Calculated properties

Formula & Symmetry & Case & Method & Remark & Result \\
\hline
monoclinic zirconium oxide & P21/c & Pt on the Zr site, charge +2, spin 1, about C1 symmetry, nucleus: Zr with 7 O at 2.06 to 2.26 Å, 4.33 Å from the atom with the most spin & PBEsol on HSE06 geometries & a lower, rearranged state exists & N↑ − N↓ in the atom's Voronoi cell 0.001 electrons \\
conversion of aqueous [Cu(H2O)6]²⁺ to [Cu(C6H12NO4)(H2O)2]⁺ with uptake of one C6H12NO4⁻ and loss of 4 H2O & - & ligand, in any protonation state: bicinate & r²SCAN-D4/SMD//B3LYP-D4 with no outer waters & the same calculation in ωB97M-V/SMD missed its lab check; the method's mean absolute error on like measurements is 10.1 log units & log10 K_assoc at T = 25 °C 23.4 \\
reaction MoCp2Cl2* → MoCp2Cl* + Cl* on Mo(110) precovered with 11.4 O per nm² & - & A = 1.75 nm² & harmonic transition-state theory on rev-vdW-DF2 & this method missed its lab check on clean surfaces' barriers; the layer has a lower arrangement that the search missed; the barrier may be far too high, as the path may not begin at the reactant's lowest pose; the layer rearranges into a higher form than its reference, and a lower one may exist; any barrier to entering the layer is left out; no saddle was found on the path; may be too fast, as any rise to the separated fragments isn't counted & log10 of the reactive sticking coefficient at 300 °C, neglecting site blocking by the layer 0.0 \\
wet chemical oxidation of the Si-Si bond of Si(SiH3)2F-SiH3 (Si cluster model) with aqueous H2SO5 & - & stepwise oxidation by 1 molar preassociated etchant with 3 added explicit waters & r²SCAN-D4/SMD//B3LYP-D4 & this method missed its lab check; the vibrations don't confirm a saddle & ΔG_TS1 referenced to the separate reactants (Si–O bond making and H transfer, T = 25 °C) 85.0 kJ/mol \\
initially bare TiN(100), with N replaced by 3 F at 1.4 per nm² & - & recoil ejection of F from the surface, fluorine at a depth of 2.01 Å from the slab's highest atom, attached through 5 F–Ti bonds, recoiling perpendicularly outward, 0 K, 0.71 nm² cell & r²SCAN molecular dynamics & not checked against measurements; the fragment may still share charge with the slab where its flight was stopped & threshold energy for recoil ejection 9.85 eV; threshold recoil energy divided by the unrelaxed removal energy 1.69 \\
(V_N + O) near the interface of polar-oriented GaN with overlying Si3N4 & - & 6.0 Å deep in GaN, interface 2, N-face (000-1) GaN/Si3N4 & HSE06 & one site in one model; not checked against measurements & binding energy of O relative to a free O atom (positive if bound), charge state +1 before and after binding 7.85 eV; binding energy with respect to free atomic oxygen (positive if favorable) for a Fermi level at the GaN valence band edge 7.20 eV; O binding energy relative to the gas-phase atom (positive when bound, E_F midway between the VBM and CBM of GaN) 7.85 eV; O binding energy relative to the gas-phase atom (positive when bound, electron chemical potential at the GaN CBM) 7.70 eV \\
a-InGaO (In:Ga = 2:1) & - & O atom (neighbours Ga at 1.86 Å (which has 4 O), Ga at 1.89 Å (6 O), In at 2.17 Å (6 O)), quenched, defect-free, sample ID 8 & r²SCAN ΔSCF & not checked against measurements; a learned potential made the glass & O 1s chemical shift in binding energy, referenced to the average of all O sites in the defect-free film 0.25 eV \\
cubic Ni3Si (trinickel silicide) & Pm-3m & Ta on the Ni site, Δμ_i ≤ 0 and vacancy E_f ≥ 0 as the only bounds on the rich limits, no limits from other compounds & PBEsol on r²SCAN geometries & not checked against measurements & dissolution energy of Ta from bulk Ta (Ni-rich) 1.11 eV; dissolution energy of Ta from bulk Ta (Si-rich) 0.41 eV \\
a-InZnO (In:Zn = 2:1) & - & O atom (neighbours Zn at 1.92 Å (which has 4 O), In at 2.07 Å (5 O), In at 2.10 Å (6 O), In at 2.42 Å (6 O); 1.86 Å from the defect) at an O vacancy (charge +2; the missing O was bonded to 3 In and 1 Zn; nearest metals Zn at 1.9 Å, In at 2.3 Å, In at 2.6 Å, In at 2.7 Å and In at 3.2 Å) & r²SCAN with half a core hole & such values missed their lab check; a learned potential made the glass & defect-induced shift of the same atom's O K-edge onset 0.47 eV; defect-induced shift of the same atom's O K-edge absorption centroid 0.07 eV \\
a-In–Ga–Zn–O with cation ratio In:Ga:Zn = 1:3:6 & - & O atom (bonded to 1 In, 1 Ga and 1 Zn at 1.80 to 2.20 Å), quenched, defect-free, sample ID 8 & HSE06 on r²SCAN geometries & such values missed their lab check; a learned potential made the glass & ¹⁷O quadrupole coupling C_Q (eQV_zz/h) 3.40 MHz \\
V at the coincidence interface of Cu(111) with bcc Ta(110) & - & one impurity atom per 0.78 nm², near-coincidence match of 14:10 surface cells, in-plane rotation 10.2°, misfit accommodated by straining the tantalum 3.1% and -2.7% & r2SCAN & not checked against measurements; an idealized interface, with no sites tried inside the Ta; the conductor would break within itself first & energy of segregation to the free tantalum fracture surface from substitutional solution in bulk copper (negative when exothermic) -0.10 eV \\
Al-doped m-ZrO2 (P21/c), 12.5 cat% Al, with 3.12% compensating O vacancies & - & epitaxial constraint: polar phase (001), biaxial strain 0%, orientation of lowest energy for this phase, 1 SQS, Zr28Al4O62 & r²SCAN+rVV10 & - & density (ρ) 5.549 g cm⁻³; effective frequency of the polar lattice vibrations 344 1/cm \\
AlAs (F-43m) at 6.25% Zn occupancy of the Al site (1.4×10²¹ Zn atoms per cm³) & - & neutral dopants in a periodic supercell, undoped r2SCAN lattice parameters, without SOC & TASK on r²SCAN geometries & not checked against measurements & dopant-induced VB edge shift (host-core reference) 0.191 eV; remaining spectral weight at the top of the valence band 91 %; Zn share of the VB edge 4.8 %; CBM shift upon doping, with host-core alignment 0.130 eV; retained spectral weight at the conduction band minimum (CBM) 99 %; Zn contribution to the conduction band minimum 2.7 % \\
the fourth transition state in the aqueous cleavage of the Si-Si bond of Si(SiH3)F2-SiH3 (a cluster model of silicon) by HF2⁻ & - & 4 further explicit waters, etchant at 1 mol/L, associative path; at this point: 2 H transfers & B3LYP-D4/C-PCM & - & internuclear distance of the scissile Si–Si bond to the leaving group 4.652 Å; imaginary frequency magnitude 650 1/cm \\
MoOCl4(ads) → MoOCl3(ads) + Cl(ads) on Mo3Si(110) (Si termination, Mo precoverage 17.7 nm⁻²) & - & A = 1.35 nm² & optB88-vdW//rev-vdW-DF2 & the same calculation in rev-vdW-DF2 missed its lab check on clean surfaces' barriers; an adsorbed state may be short-lived; it may split as it lands & E_a from the adsorbed reactant 0.26 eV \\
C_1 on Ir(100) & - & - & r²SCAN+rVV10 & - & nearest Ir neighbor distance in the transition-state geometry of the most favorable hop 1.84 Å; height above the topmost atom of the clean surface at the saddle point of the lowest-barrier hop 1.18 Å; Bader charge at the saddle point of the lowest-barrier hop -0.39 e; magnitude of the adatom's Hirshfeld magnetic moment (spin only) at the easiest hop's transition state 0.00 Bohr magnetons \\
cubic La2O3 & Ia-3 & Ca on La's site, on the 24d site with 6 O neighbours at a mean 2.45 Å & DD-RSH-CAM & r2SCAN misplaces the host's 4f levels; the host's gap may be too wide; this method missed its lab check & (2+/+) thermodynamic transition level above the valence band edge 1.39 eV; (2+/+) thermodynamic transition level below the conduction band edge 4.83 eV; (+/−) thermodynamic transition level above the valence band edge 2.00 eV; (+/−) thermodynamic transition level below the conduction band edge 4.21 eV \\
cubic CoSi2 (cobalt disilicide) & Fm-3m & cleavage along a (111) plane decorated with O interstitials, fluorite lattice, O sheet at 2.05 per nm² = 1 per 4 2D primitive cells, neutral cell, interplanar spacing at the cut 1.53 Å, Si termination on both cleaved faces & RPBE on rescaled r²SCAN geometries & not checked against measurements & change in relaxed work of separation per O atom (bulk-to-surface segregation energy, negative if embrittling) -1.62 eV; relative change in relaxed W_sep vs. the pure crystal -19.6 %; relaxed cleavage energy (sum over both faces) 2.11 J/m^2 \\
a-InZnO (In:Zn = 1:1) & - & O atom (bonded to 2 In and 2 Zn at 1.92 to 2.27 Å) (the higher in coupling of 2 such), quenched, defect-free, sample ID 7 & r2SCAN & such values missed their lab check; a learned potential made the glass & ¹⁷O quadrupole coupling C_Q (eQV_zz/h) 2.05 MHz; asymmetry parameter η of the electric field gradient tensor 0.10 \\
a-InGaO (In:Ga = 1:5) & - & O atom (bonded to 1 In and 2 Ga; 3.55 Å from the defect) at interstitial H (charge +1; as a hydroxyl; nearest metals Ga at 2.5 Å, Ga at 2.6 Å, In at 2.8 Å, Ga at 2.8 Å and In at 2.9 Å) & LAK on r²SCAN geometries & such values missed their lab check; a learned potential made the glass & ¹⁷O quadrupole coupling C_Q (eQV_zz/h) 5.25 MHz \\
V_O + 2F defect close to the β-Ga2O3(-201)/amorphous Al2O3 interface & - & within non-crystalline Al2O3, 0.7 Å from interface no. 2 & HSE06 & one site in one model & spin-only total magnetic moment of the supercell, charge state +1 1 Bohr magnetons; largest local magnetic moment by Hirshfeld analysis, on O, charge state +1 0.56 Bohr magnetons \\
gaseous Hf(NMe2)(OEt) & - & name: (dimethylamido)(ethoxo)hafnium & G0W0@ωB97X-D3(BJ)//ωB97X-D3(BJ) & not checked against measurements & binding energy of the occupied level numbered 7 from the HOMO, degenerate sets counted once 14.0 eV; binding energy of the occupied level numbered 8 from the HOMO, degenerate sets counted once 14.5 eV; binding energy of the occupied level numbered 9 from the HOMO, degenerate sets counted once 15.2 eV; binding energy of the occupied level numbered 10 from the HOMO, degenerate sets counted once 15.5 eV; binding energy of the occupied level numbered 11 from the HOMO, degenerate sets counted once 15.7 eV; binding energy of the occupied level numbered 12 from the HOMO, degenerate sets counted once 16.1 eV \\
AlH2Cl on η2-CuAl(001) with mixed Al/Cu termination (cell axes ordered b < c < a) & - & - & optB88-vdW//rev-vdW-DF2 & the same calculation in rev-vdW-DF2 missed its lab check on binding energies & harmonic Gibbs free energy of adsorption at 10 Pa and 200 °C -0.83 eV; harmonic Gibbs free energy of adsorption at 10 Pa and 300 °C -0.58 eV; harmonic Gibbs free energy of adsorption at 10 Pa and 400 °C -0.33 eV \\
AlN(10-10) slab with each top Al terminated by a single OH and each top N by a single H & - & Si atom (bonded to 4 Cl, and to 2 O of the surface) of intact adsorbed SiCl4, θ = 1.08 nm⁻² & PBEsol ΔSCF on r²SCAN+rVV10 geometries & its lab check passed, but had no case like this; the surface is metastable, as it has a lower form; at best metastable, as a reacted form is lower & Si 2p3/2 BE (vs. E_vac of the adsorbate-free surface, one-point calibration to experiment) 107.76 eV \\